Simulation summary

1. monoclinic HfTi3O5 (Cm, no. 8): r2SCAN+U atomic volume 12 Å³/atom
2. TiRu3O8 (Immm): r2SCAN+DMFT at 600 K share of the density of states projected onto magnetic ions at the poorer gap edge in dynamical mean-field theory (0 if there is no gap or a wide band sets it) 0.00 %